Within r²SCAN, K3Tb(PO4)2 in P21/m is found to have a hydrostatic bulk modulus of 59.3 GPa.

Within r²SCAN, PdSnAs in F-43m is found to have a states at the Fermi level of 0.58 per eV per atom.

MnAuF6 in C2/c was studied in r2SCAN+U, where its mean Bader charge (Mn) equals 2.24 e, its mean Bader charge (Au) equals 1.36 e and its mean Bader charge (F) equals -0.60 e.

CsLiPaSe3 in Cmcm was studied in r2SCAN+rVV10, where its field gradient Vzz (Cs) equals 5.82 ×10²¹ V/m², its field gradient's asymmetry (Cs) equals 0.09, its quadrupole coupling size (Cs) equals 0.482 MHz, its highest NQR line (Cs) equals 0.103 MHz, its field gradient Vzz (Li) equals 0.049 ×10²¹ V/m² and its field gradient's asymmetry (Li) equals 0.95.